First-principles data

1. monoclinic VTi4C2N3 [No. 12], copper dissolved at low concentration: DFT (r2SCAN) enthalpy of dissolution per Cu atom 2.64 eV, Cu dissolution enthalpy under solute-saturated conditions 2.64 eV, Cu impurity relaxation volume Ω_rel 1.3 Å3, change in heat of solution ΔH_sol on going from the elemental reference to saturation 0.00 eV
2. D03 W3Ta, copper dissolved at low concentration: DFT (r2SCAN) enthalpy of dissolution per Cu atom 1.69 eV, Cu dissolution enthalpy under solute-saturated conditions 1.69 eV, Cu impurity relaxation volume Ω_rel -2.4 Å3, change in heat of solution ΔH_sol on going from the elemental reference to saturation 0.00 eV